{"compound": "Ta₄WSe₁₀", "system": "Sb dopant on a Ta site (site 4 of 4) in a sheet, substituted fraction x = 1/8", "method": "DFT-r2SCAN", "density of states within about 0.4 eV of the Fermi energy [states/eV per atom]": 0.381}
{"compound": "BaAg₂BSe₄", "space_group": "I-42m, tetragonal", "system": "neutral missing B atom, calculated in a cell of 32 atoms", "method": "TASK", "density of states within about 0.4 eV of the Fermi energy [states/eV per atom]": 0.395}
{"compound": "LaYSb", "space_group": "P4/nmm, tetragonal", "method": "DFT-HSE06", "density of states within about 0.4 eV of the Fermi energy [states/eV per atom]": 0.656, "G_VRH [GPa]": 38.55, "E_Hill [GPa]": 95.42, "c11 [GPa]": 98.45, "c12 [GPa]": 51.47, "c13 [GPa]": 27.25}
{"compound": "Mo₃GaB₃", "space_group": "Imm2, orthorhombic", "method": "optPBE-vdW", "density of states within about 0.4 eV of the Fermi energy [states/eV per atom]": 0.390}